Computed values

SrRuS3 (space group Pm-3m, No. 221) by PBE => average volume per atom 21.4 A^3/atom
ordered W0.5Mo0.5SSe (space group P3m1, No. 156), -0.75% biaxial strain parallel to (0001) by GFN1-xTB (tight binding) => average volume per atom 18.1 A^3/atom
WGeSi (space group Cmcm), -1% biaxial strain in the (010) plane by PBE => average volume per atom 14.3 A^3/atom
WCrB8 (space group C2/m, No. 12), +1.6% biaxial strain parallel to (010) by PET-OMat-S (machine-learned potential) => average volume per atom 8.3 A^3/atom